Simulation summary

At the harmonic transition-state theory on rev-vdW-DF2 level, the reaction cyclo[CCHCHCHCH]* → cyclo[CCCHCHCH]* + H* on Al/Sc-terminated Al3Sc(111) precovered with 13.8 Al per nm² (1.16 nm² cell) (remark: this method missed its lab check on clean surfaces' barriers; the surface itself rearranges; an adsorbed state may be short-lived) shows a 300 °C reverse rate constant per site at unit coverages, log10(k/s⁻¹) of 6.8. At the harmonic transition-state theory on rev-vdW-DF2 level, splitting of chemisorbed CH3CCH into adsorbed CH3CC and a hydrogen adatom on Al-terminated RuAl(100) (remark: this method missed its lab check on barriers) shows a 300 °C reverse rate constant per site at unit coverages, log10(k/s⁻¹) of 8.7 and a log10 of the reaction probability per incident gas molecule at 300 °C of 0.0. At the harmonic transition-state theory on RPBE//rev-vdW-DF2 level, the reaction CH2CH2I* → C2H4* + I* on Rh(111) (remark: no saddle, as the path falls straight to the products; a reactant or product has no intact minimum) shows a 300 °C reverse rate constant per site at unit coverages, log10(k/s⁻¹) of -0.3. At the harmonic transition-state theory on optB88-vdW//rev-vdW-DF2 level, the reaction CH3CH2CH* → CH3CH2C* + H* on Si-terminated PtSi(011) (axes b < a < c) (remark: the same calculation in rev-vdW-DF2 missed its lab check on barriers; the surface itself rearranges) shows a 300 °C reverse rate constant per site at unit coverages, log10(k/s⁻¹) of 2.4. According to harmonic transition-state theory on r2SCAN+rVV10//rev-vdW-DF2, the loss of one Cl atom from adsorbed AlH(CH3)Cl to the Al/Rh-terminated RhAl(110) surface, leaving AlH(CH3)* and Cl* (remark: the same calculation in rev-vdW-DF2 missed its lab check on barriers; a bond is so stretched that an adsorbate may be little more than its pieces) has a 300 °C reverse rate constant per site at unit coverages, log10(k/s⁻¹) of 11.6. At the harmonic transition-state theory on r2SCAN+rVV10//rev-vdW-DF2 level, splitting of chemisorbed Nb(CH3)2Cl into adsorbed Nb(CH3)2 and a chlorine adatom on Si-terminated NbSi2(10-12) (remark: the same calculation in rev-vdW-DF2 missed its lab check on barriers; a bond is so stretched that an adsorbate may be little more than its pieces) shows a 300 °C reverse rate constant per site at unit coverages, log10(k/s⁻¹) of 7.5. According to harmonic transition-state theory on rev-vdW-DF2, the reaction Al(CH3CH(CH2)CH3)2(CH3O)* → Al(CH3CH(CH2)CH3)2* + CH3O* on Al-terminated Al3Ta(110) (remark: this method missed its lab check on barriers) has a 300 °C reverse rate constant per site at unit coverages, log10(k/s⁻¹) of 9.8 and a log10 of the reaction probability per incident gas molecule at 300 °C of 0.0. At the harmonic transition-state theory on r2SCAN+rVV10//rev-vdW-DF2 level, the step in which adsorbed WOF4 and adsorbed Zn react to give adsorbed WOF3 and adsorbed ZnF on W(110) (remark: the same calculation in rev-vdW-DF2 missed its lab check on barriers; only an estimate, as no saddle converged) shows a 300 °C reverse rate constant per site at unit coverages, log10(k/s⁻¹) of 8.2. According to harmonic transition-state theory on optB88-vdW//rev-vdW-DF2, SiIN(CH3)2* → N(CH3)2* + SiI* on Si-terminated tetragonal MoSi2(112) (remark: the same calculation in rev-vdW-DF2 missed its lab check on barriers; the surface itself rearranges) has a 300 °C reverse rate constant per site at unit coverages, log10(k/s⁻¹) of 10.2. According to harmonic transition-state theory on optB88-vdW//rev-vdW-DF2, splitting of chemisorbed CH2C into adsorbed CHC and a hydrogen adatom on Si-terminated WSi2(112) with the tetragonal structure (remark: the same calculation in rev-vdW-DF2 missed its lab check on barriers) has a 300 °C reverse rate constant per site at unit coverages, log10(k/s⁻¹) of 1.5. According to harmonic transition-state theory on RPBE//rev-vdW-DF2, the decomposition of adsorbed Al(acac)(CH3)2 to adsorbed Al(CH3)2 and an adsorbed acetylacetonate ligand on the Al/Ir-terminated (110) surface of IrAl (acac: acetylacetonate) (remark: the saddle has no imaginary mode on a rigid slab; the barrier may be far too high, as the path may not begin at the reactant's lowest pose; DFT didn't follow the whole path) has a 300 °C reverse rate constant per site at unit coverages, log10(k/s⁻¹) of 4.0 and a log10 of the reaction probability per incident gas molecule at 300 °C of -23.1. According to harmonic transition-state theory on rev-vdW-DF2, the elementary step SiH3OC(CH3)(CHC(CH3)(O))* → SiH2OC(CH3)(CHC(CH3)(O))* + H* over the Ru(10-15) slab (remark: this method missed its lab check on barriers; it probably has a faster way to split; no saddle, as the path falls straight to the products; a reactant or product has no intact minimum) has a 300 °C reverse rate constant per site at unit coverages, log10(k/s⁻¹) of -17.2. According to harmonic transition-state theory on optB88-vdW//rev-vdW-DF2, the loss of one I atom from adsorbed AlClI to the Al/Co-terminated CoAl(110) surface, leaving AlCl* and I* (remark: the same calculation in rev-vdW-DF2 missed its lab check on barriers) has a 300 °C reverse rate constant per site at unit coverages, log10(k/s⁻¹) of 9.6. At the harmonic transition-state theory on r2SCAN+rVV10//rev-vdW-DF2 level, the reaction IrCp(CO)2* → Ir(CO)2* + (Cp)* on Ir(211) (remark: the same calculation in rev-vdW-DF2 missed its lab check on barriers; the barrier may be too low, as DFT didn't follow the whole path; it probably has a faster way to split; an earlier saddle may be higher) shows a 300 °C reverse rate constant per site at unit coverages, log10(k/s⁻¹) of 5.2 and a log10 of the reaction probability per incident gas molecule at 300 °C of 0.0. According to harmonic transition-state theory on r2SCAN+rVV10//rev-vdW-DF2, the loss of one F atom from adsorbed MoF6 to the Mo(110) surface, leaving MoF5* and F* (remark: the same calculation in rev-vdW-DF2 missed its lab check on barriers; the saddle is mainly another motion than the bond's breaking) has a 300 °C reverse rate constant per site at unit coverages, log10(k/s⁻¹) of -7.8 and a log10 of the reaction probability per incident gas molecule at 300 °C of 0.0. At the harmonic transition-state theory on optB88-vdW//rev-vdW-DF2 level, Co(CH2CHCH2)(CO)3* → Co(CH2CHCH2)(CO)2* + CO* on Si-terminated CoSi2(111) (remark: the same calculation in rev-vdW-DF2 missed its lab check on barriers) shows a 300 °C reverse rate constant per site at unit coverages, log10(k/s⁻¹) of -3.0 and a log10 of the reaction probability per incident gas molecule at 300 °C of -4.2. According to harmonic transition-state theory on optB88-vdW//rev-vdW-DF2, the reaction TaH3Cp2* + H* → TaH3(Cp)* + CpH* on Si-terminated TaSi2(10-12) (remark: the same calculation in rev-vdW-DF2 missed its lab check on barriers; the surface itself rearranges; a lower path, on which other bonds change too, may exist; only an estimate, as no saddle converged; further bonds break past the saddle) has a 300 °C reverse rate constant per site at unit coverages, log10(k/s⁻¹) of -9.1. According to harmonic transition-state theory on optB88-vdW//rev-vdW-DF2, the reaction MoO(NH3)Cl3* → MoOCl3* + NH3* on Mo/N-terminated β-Mo2N(001) (remark: the same calculation in rev-vdW-DF2 missed its lab check on barriers; the program warned about an electronic state; a lower minimum than the products' lies just after the saddle; only an estimate, as no saddle converged) has a 300 °C reverse rate constant per site at unit coverages, log10(k/s⁻¹) of 4.5. At the harmonic transition-state theory on r2SCAN+rVV10//rev-vdW-DF2 level, Ti(CH3)Cl2* → TiCl2* + CH3* on Al-terminated Al3Ti(110) (remark: the same calculation in rev-vdW-DF2 missed its lab check on barriers) shows a 300 °C reverse rate constant per site at unit coverages, log10(k/s⁻¹) of 10.2. At the harmonic transition-state theory on rev-vdW-DF2 level, scission of SiCl3I* into SiCl2I* and Cl* on the (100) face of the δ phase of Ni2Si terminated by Ni (axes b < a < c) (remark: this method missed its lab check on barriers; a bond is so stretched that an adsorbate may be little more than its pieces; the saddle is mainly another motion than the bond's breaking) shows a 300 °C reverse rate constant per site at unit coverages, log10(k/s⁻¹) of -3.4. According to harmonic transition-state theory on RPBE//rev-vdW-DF2, the reaction CuH* + H* → Cu* + H2* on Al-terminated θ-CuAl2(001) (remark: the surface itself rearranges; the saddle is only one stage's, and another may be higher; DFT didn't follow the whole path) has a 300 °C reverse rate constant per site at unit coverages, log10(k/s⁻¹) of 7.7. At the harmonic transition-state theory on rev-vdW-DF2 level, the surface reaction H2O* + Cl* → HCl* + OH* on the Si-terminated NiSi2(111) surface (remark: this method missed its lab check on barriers) shows a 300 °C reverse rate constant per site at unit coverages, log10(k/s⁻¹) of 11.5. At the harmonic transition-state theory on RPBE//rev-vdW-DF2 level, the reaction TiF4* + Si* → TiF3* + SiF* on Si-terminated C49-TiSi2(021) (axes a < c < b) (remark: the surface itself rearranges; DFT didn't follow the whole path) shows a 300 °C reverse rate constant per site at unit coverages, log10(k/s⁻¹) of 3.6. According to harmonic transition-state theory on RPBE//rev-vdW-DF2, the reaction C2H6* → C2H5* + H* on N/Ti-terminated TiN(100) has a 300 °C reverse rate constant per site at unit coverages, log10(k/s⁻¹) of 7.7 and a log10 of the reaction probability per incident gas molecule at 300 °C of -18.7.